First-principles data

When the reaction AcOH → OAc* + H* (by O-H scission, opening one of the surface's Si-O bonds; AcOH = acetic acid) on methylated amorphous SiO2 (a model of SiOCH), with 2.8 Si-CH3 and 1.4 OH per nm² (1.45 nm² cell, gas at 10 Pa) is calculated with transition-state theory on HSE06-D3(BJ)//r2SCAN+rVV10 (remark: r2SCAN+rVV10 missed its lab check on sticking probabilities; a lower, reacted state exists; one patch of a glass that a learned potential made; the slab may have a lower form; with estimated vibrations), the decadic logarithm of the rate coefficient in s⁻¹ for reaction out of the adsorbed state at 250 °C is -3.2.
We ran transition-state theory on rev-vdW-DF2//r2SCAN+rVV10 on the reaction [C5H7O2]* + Hf(NMe2)4 → NMe2* + [C5H7O2]Hf(NMe2)3* (Hf(NMe2)4 = tetrakis(dimethylamido)hafnium) at a full inhibitor layer of acetylacetone (enol) (bound by Hacac + OH* → C5H7O2* + H2O; 3.6 per nm²), less one molecule per cell, on a-Al2O3 (7.2 OH/nm²) (1.11 nm² periodic slab, gas held at 10 Pa) (remark: not checked against measurements; an unconfirmed saddle; one patch of a glass that a learned potential made; the slab has a lower form; with estimated vibrations) and found that its decadic logarithm of the rate coefficient in s⁻¹ for reaction out of the adsorbed state at 250 °C is -16.0.